Computed values

Calculations on a ZrN (100) [Fm3̄m]/HfS₂ (0001) [P3̄m1] Schottky contact with r²SCAN+rVV10 with HSE06 band edges (remark: this method failed a lab check: a barrier's change between two metals on one substrate) yield an electron barrier of 0.219 eV and a hole barrier of 1.63 eV.
Calculations on HfGe₂/CdTe (001) with r²SCAN with HSE06 band edges (remark: this method failed a lab check: a barrier's change between two contacts on one III–V crystal; this method failed a lab check: a barrier's change between two nitrides or other such compounds on Si or Ge) yield an electron barrier of 0.267 eV and a hole barrier of 0.976 eV.
With r²SCAN+rVV10 with HSE06 band edges, we obtain for a Ta₂Se contact to 1L WS₂ (remark: this method failed a lab check: a barrier's change between two contacts, against spectra) an electron barrier of 0.238 eV and a hole barrier of 1.83 eV.
Calculations on CuAu(101) on HfO2(101) (tetragonal zirconia structure) with r²SCAN+rVV10 with HSE06 band edges yield an electron barrier of 2.46 eV.
Calculations on Pnma NiGe(001) on P63mc AlN(11-20) with r²SCAN+rVV10 with HSE06 band edges (remark: this method failed a lab check: a barrier's change between two metals on one substrate) yield an electron barrier of 2.85 eV and a hole barrier of 2.79 eV.
With r²SCAN+rVV10 with HSE06 band edges, we obtain for a Cu₆Sn₅ (100) [C2/c]/LaSb₅O₁₂ (101̄4) [R3̄m] Schottky contact (remark: this method failed a lab check: a barrier's change between two metals on one substrate) an electron barrier of 1.31 eV and a hole barrier of 3.40 eV.
Calculations on Fm-3m Ir(111) on Fm-3m K2SnCl6(111) with r²SCAN+rVV10 with HSE06 band edges (remark: this method failed a lab check: a barrier's change between two metals on one substrate) yield an electron barrier of 0.104 eV and a hole barrier of 3.59 eV.
With r²SCAN with HSE06 band edges, we obtain for Bi/SiGe (110) an electron barrier of 0.737 eV and a hole barrier of 0.297 eV.
With r²SCAN with HSE06 band edges, we obtain for Rh/GaP (110) (remark: this method failed a lab check: a barrier's change between two contacts on one III–V crystal; this method failed a lab check: a barrier's change between two nitrides or other such compounds on Si or Ge) an electron barrier of 1.35 eV and a hole barrier of 0.884 eV.
With r²SCAN+rVV10 with HSE06 band edges, we obtain for I4/mmm Gd2BiO2(001) on F-43m ZnSe(100), fit 2 (remark: this method failed a lab check: a barrier's change between two metals on one substrate; 4f levels left out) an electron barrier of 1.17 eV and a hole barrier of 1.17 eV.
With r²SCAN+rVV10 with HSE06 band edges, we obtain for an Au (111) [Fm3̄m]/InF₃ (112̄0) [R3̄c] Schottky contact, lattice match 3 (remark: this method failed a lab check: a barrier's change between two metals on one substrate) an electron barrier of 1.32 eV and a hole barrier of 5.12 eV.
Calculations on an YSe (100) [Fm3̄m]/InSb (100) [F4̄3m] Schottky contact with r²SCAN+rVV10 with HSE06 band edges (remark: this method failed a lab check: a barrier's change between two metals on one substrate) yield an electron barrier of -0.104 eV and a hole barrier of 0.192 eV.
Calculations on Ni(111) on CaWO4(001) (scheelite structure) with r²SCAN+rVV10 with HSE06 band edges yield an electron barrier of 1.52 eV.
With r²SCAN+rVV10 with HSE06 band edges, we obtain for a ZrRu (110) [Pm3̄m]/HfSiO₄ (101) [I4₁/amd] Schottky contact (remark: this method failed a lab check: a barrier's change between two metals on one substrate) an electron barrier of 2.27 eV and a hole barrier of 5.02 eV.
Calculations on a PtTe₂ contact to 1L PdSe₂ with r²SCAN+rVV10 with HSE06 band edges (remark: this method failed a lab check: a barrier's change between two contacts, against spectra) yield an electron barrier of 0.764 eV and a hole barrier of 1.48 eV.
Calculations on a PtGe₂ (010) [Pnnm]/MgO (100) [Fm3̄m] Schottky contact with r²SCAN+rVV10 with HSE06 band edges (remark: this method failed a lab check: a barrier's change between two metals on one substrate) yield an electron barrier of 2.61 eV and a hole barrier of 4.08 eV.
With r²SCAN+rVV10 with HSE06 band edges, we obtain for an Ag (111) contact to 1L GaSe (remark: this method failed a lab check: a barrier's change between two contacts, against spectra) an electron barrier of 0.596 eV and a hole barrier of 2.39 eV.
With r²SCAN+rVV10 with HSE06 band edges, we obtain for Pmmn Ag3Sn(001) on Fm-3m MgO(100) (remark: this method failed a lab check: a barrier's change between two metals on one substrate) an electron barrier of 3.49 eV and a hole barrier of 3.20 eV.
With r²SCAN+rVV10 with HSE06 band edges, we obtain for P-3m1 Ni2In3(01-11) on P63/mmc InSe(0001) (remark: this method failed a lab check: a barrier's change between two metals on one substrate) an electron barrier of -0.174 eV and a hole barrier of 1.30 eV.
Calculations on a Nb (110) contact to 1L TiS₃ with r²SCAN+rVV10 with HSE06 band edges (remark: the sheet didn't stay whole; this method failed a lab check: a barrier's change between two contacts, against spectra) yield an electron barrier of -0.0280 eV and a hole barrier of 1.14 eV.
Calculations on a LaMg (111) [Pm3̄m]/KO (111) [Cmce] Schottky contact with r²SCAN+rVV10 with HSE06 band edges (remark: this method failed a lab check: a barrier's change between two metals on one substrate) yield an electron barrier of 1.15 eV and a hole barrier of 3.09 eV.
With r²SCAN+rVV10 with HSE06 band edges, we obtain for a Sr₂Ru₃O₁₀ (110) [C2/m]/InGaSb₂ (100) [P4̄m2] [zincblende (110)] Schottky contact (remark: this method failed a lab check: a barrier's change between two metals on one substrate) an electron barrier of 0.257 eV and a hole barrier of -0.144 eV.
With r²SCAN+rVV10 with HSE06 band edges, we obtain for a Pt (111) [Fm3̄m]/LaOF (101) [P4/nmm] Schottky contact (remark: this method failed a lab check: a barrier's change between two metals on one substrate) an electron barrier of 4.10 eV and a hole barrier of 2.29 eV.
Calculations on a PtSi (011) [Pnma]/RbLaS₂ (101̄4) [R3̄m] Schottky contact with r²SCAN+rVV10 with HSE06 band edges (remark: this method failed a lab check: a barrier's change between two metals on one substrate) yield an electron barrier of 0.703 eV and a hole barrier of 2.72 eV.
Calculations on P6/mmm SrPd5(0001) on F-43m ZnS(110) with r²SCAN+rVV10 with HSE06 band edges (remark: this method failed a lab check: a barrier's change between two metals on one substrate) yield an electron barrier of 1.40 eV and a hole barrier of 2.00 eV.
With r²SCAN+rVV10 with HSE06 band edges, we obtain for a Ti₅Te₄ (110) [I4/m]/NaI (100) [Fm3̄m] Schottky contact (remark: this method failed a lab check: a barrier's change between two metals on one substrate) an electron barrier of 1.92 eV and a hole barrier of 2.54 eV.
With r²SCAN+rVV10 with HSE06 band edges, we obtain for Cd (0001) on a PbWO₄ (001) substrate an electron barrier of 0.786 eV.
Calculations on Cu₃Au (111) on a tetragonal zirconia-type HfO₂ (101) substrate with r²SCAN+rVV10 with HSE06 band edges yield an electron barrier of 2.36 eV.
With r²SCAN+rVV10 with HSE06 band edges, we obtain for a Cd (0001) [P6₃/mmc]/Na₂O (111) [Fm3̄m] Schottky contact, lattice match 2 (remark: this method failed a lab check: a barrier's change between two metals on one substrate) an electron barrier of 1.44 eV and a hole barrier of 2.15 eV.
Calculations on Rh (111) on a Sr₂TiO₄ (001) substrate with r²SCAN+rVV10 with HSE06 band edges yield an electron barrier of 1.10 eV.
Calculations on amorphous Ga2O3 on 4H-SiC with r²SCAN with hybrid band edges (remark: a learned potential made the glass; this method failed a lab check: barrier for electrons) yield an electron barrier of -1.01 eV. In the lab, the interface of SiC with Ga2O3 (amorphous) shows a conduction band offset of 0.89 eV (SiC's edge is the higher, amorphous Ga2O3 with 6H-SiC, by PVD, XPS Kraut method).
Calculations on Sn/ZnSe (110) with r²SCAN with HSE06 band edges (remark: this method failed a lab check: a barrier's change between two contacts on one III–V crystal; this method failed a lab check: a barrier's change between two nitrides or other such compounds on Si or Ge) yield an electron barrier of 0.778 eV and a hole barrier of 1.51 eV.